{"compound": "Br2Cl3IPt2", "space_group": "Cc", "method": "DFT (PBEsol)", "ΔH_mix relative to PtI2Br (C2/c) and PtBrCl2 (C2/c) [meV/atom]": 4.856}
{"compound": "Br2ClI3Pt2", "space_group": "P1", "method": "mBEEF", "remark": "doubtful: it includes the strain energy of another functional's geometry", "ΔH_mix relative to PtI2Br (C2/c) and PtBrCl2 (C2/c) [meV/atom]": -11.63}
{"compound": "PtIBrCl", "space_group": "C2", "method": "DFT (PBEsol)", "ΔH_mix relative to PtI2Br (C2/c) and PtBrCl2 (C2/c) [meV/atom]": 5.692}